DFT results

crystal; space group; method; B_0 [GPa]
Ca3 Ge1 Mg6 Si3 Sn1; P63, #173; r2SCAN; 54
C1 Hf1 P1 Ta1; P-6m2, #187; PBEsol; 230